formula	symmetry	case	functional	density of electronic states g(E) within roughly 0.2 eV on either side of the Fermi level [states/eV per atom]
Li₂Ag₅ intermetallic	C2/m, monoclinic	(001) surface, d_slab = 8.6 Å	DFT (PBE)	0.350